Calculated properties

With GGA-PBEsol, we obtain for orthorhombic Pb2HfTiO6 [No. 38] a lowest optical phonon frequency at Γ (imaginary shown as negative) of -61.13 cm-1.
With GGA-PBE, we obtain for CdZnS2 [P-4m2] a lowest optical phonon frequency at Γ (imaginary shown as negative) of 69.88 cm-1, a mean electronic dielectric constant ε∞ of 6.117 and a static refractive index n(0) averaged over directions of 2.473.
Calculations on Ti3Al [P63/mmc] with GGA-PBEsol yield a lowest optical phonon frequency at Γ (imaginary shown as negative) of 142.0 cm-1.
With DFT-LDA, we obtain for tetragonal PbSnSSe [No. 123] (+1% axial strain in the [110] direction) a lowest optical phonon frequency at Γ (imaginary shown as negative) of -95.24 cm-1.